Simulation summary

GGA-PBE predicts that Mn2SeTe (R3m, No. 160) (alternating spin-up and spin-down (0001) planes) (remark: doubtful: it includes the strain energy of another functional's geometry) has an energy relative to the ferromagnetic start of -177.4 meV per Mn atom.

DFT-LDA gives Mn6AlBSb (P-6) (no spin) (remark: doubtful: it includes the strain energy of another functional's geometry) an energy relative to the ferromagnetic start of 40.80 meV per Mn atom.

r²SCAN predicts that ScMn2AlAs (I4mm) (no spin) (remark: doubtful: it includes the strain energy of another functional's geometry) has an energy relative to the ferromagnetic start of 862.4 meV per Mn atom.

GGA-PBE predicts that kagome LuMn6Sn6 (P6/mmm, No. 191) (non-spin-polarized) has an energy relative to the ferromagnetic start of 490.4 meV per Mn atom.